We ran DFT-r2SCAN on Ca$_2$Ni$_4$InSi$_3$ in P$\bar{4}$m2, No. 115 and found that its Si 3p electron count per atom (filled states) is 3.3 and its occupied Si 3p band centre relative to E$_F$ is -3.32 eV. We ran DFT-r2SCAN on MgZnO$_2$ in P3m1, No. 156 and found that its Zn 3d electron count per atom (filled states) is 9.9, its occupied Zn 3d band center relative to the valence band maximum is -4.30 eV, its O 2p electron count per atom (filled states) is 5.5 and its occupied O 2p band center relative to the valence band maximum is -2.41 eV. When CrPt$_5$Sb in P4/mmm, No. 123 is calculated with DFT-r2SCAN, the Sb 5p electron count per atom (filled states) is 3.2 and the occupied Sb 5p band centre relative to E$_F$ is -4.82 eV. We ran DFT-r2SCAN on AgGeIrO$_6$ in C2/c, No. 15 and found that its Ir 5d electron count per atom (filled states) is 6.1, its occupied Ir 5d band centre relative to E$_F$ is -5.05 eV, its O 2p electron count per atom (filled states) is 4.8 and its occupied O 2p band centre relative to E$_F$ is -3.76 eV. We ran r2SCAN+rVV10 on C$_{13}$H$_{11}$NSSe in P$\bar{1}$, No. 2 and found that its C 2p electron count per atom (filled states) is 2.8, its occupied C 2p band center relative to the valence band maximum is -5.02 eV, its H 1s electron count per atom (filled states) is 0.6, its occupied H 1s band center relative to the valence band maximum is -6.14 eV, its N 2p electron count per atom (filled states) is 3.4 and its occupied N 2p band center relative to the valence band maximum is -3.90 eV. We ran DFT-r2SCAN on ZrIrSn in F$\bar{4}$3m, No. 216 and found that its Zr 4d electron count per atom (filled states) is 2.8, its occupied Zr 4d band centre relative to E$_F$ is -2.03 eV, its Ir 5d electron count per atom (filled states) is 8.1, its occupied Ir 5d band centre relative to E$_F$ is -2.56 eV, its Sn 5s electron count per atom (filled states) is 1.4 and its occupied Sn 5s band centre relative to E$_F$ is -7.54 eV. We ran DFT-r2SCAN on Cs$_4$NaHg$_3$F$_{12}$ in Im$\bar{3}$m, No. 229 and found that its Cs 5p electron count per atom (filled states) is 6.0, its occupied Cs 5p band centre relative to E$_F$ is -5.80 eV, its Hg 5d electron count per atom (filled states) is 9.8, its occupied Hg 5d band centre relative to E$_F$ is -4.59 eV, its F 2p electron count per atom (filled states) is 5.7 and its occupied F 2p band centre relative to E$_F$ is -2.44 eV. When MgAg$_2$Ga$_2$ in R$\bar{3}$m, No. 166 is calculated with DFT-r2SCAN, the Ag 4d electron count per atom (filled states) is 9.8, the occupied Ag 4d band centre relative to E$_F$ is -5.36 eV, the Ga 4s electron count per atom (filled states) is 1.5, the occupied Ga 4s band centre relative to E$_F$ is -6.19 eV, the Ga 4p electron count per atom (filled states) is 2.6 and the occupied Ga 4p band centre relative to E$_F$ is -3.43 eV.